Simulation summary

GW (G₀W₀@PBE) run on Al2AsP (P-4m2) finished: theoretical bandgap = 1.83 eV
PBE run on B1 MgO(001) surface, 4.3 Å thick layer finished: electron affinity (EA) = 1.97 eV; vs expt.: MgO (Fm-3m): electron affinity 1.2 eV